At the r²SCAN level, tetragonal TmNi₂B₂C (I4/mmm) shows a bulk modulus K of 202 GPa. According to r²SCAN, orthorhombic Gd₂YIrAu₂In₃ (Amm2) has an average Gd Bader charge of 1.58 e, an average Y Bader charge of 1.74 e, an average Ir Bader charge of -1.67 e, an average Au Bader charge of -1.70 e and an average In Bader charge of 0.06 e. According to r²SCAN, tetragonal SrIrPdGaSn (P4/nmm) has an Ir 5d electron count per atom (filled states) of 8.2, a centre of gravity of the occupied Ir 5d states with respect to the Fermi energy of -2.30 eV, a Pd 4d electron count per atom (filled states) of 9.4, a centre of gravity of the occupied Pd 4d states with respect to the Fermi energy of -3.32 eV, a Ga 4s electron count per atom (filled states) of 1.3 and a centre of gravity of the occupied Ga 4s states with respect to the Fermi energy of -6.80 eV. According to r²SCAN, monoclinic Ca₂La₂RhPt₂ (C2/m) has a Fermi-level DOS including spin-orbit effects of 0.59 per eV per atom and a spin-orbit-corrected cohesive energy E_coh of 4.74 eV atom⁻¹. At the r²SCAN+rVV10 level, tetragonal In₂BiAs (I-42d) shows a B/G of 2.18, a longitudinal sound velocity of 3.43 km s⁻¹, a speed of sound (transverse waves) of 1.83 km s⁻¹, an average elastic wave velocity vm of 2.04 km s⁻¹, a Debye temperature of 190 K and a minimum lattice thermal conductivity of 0.39 W/(m K). At the r²SCAN level, trigonal RaCoIO₆ (P312) shows an O quadrupolar coupling constant CQ (absolute value) of 7.85 MHz and a max. NQR freq. (O) of 2.15 MHz. At the r²SCAN level, SrYF5 (C2/c) shows an elastic stiffness C44 of 29.6 GPa, an elastic stiffness C55 of 56.7 GPa, an elastic stiffness C66 of 22.0 GPa, an elastic stiffness C15 of 13.8 GPa, an elastic stiffness C25 of 11.7 GPa and an elastic stiffness C35 of 10.2 GPa. According to r²SCAN, tetragonal Ag₂TcF₆ (P4₂/mnm) has a mean atomic volume of 15.9 A^3/atom.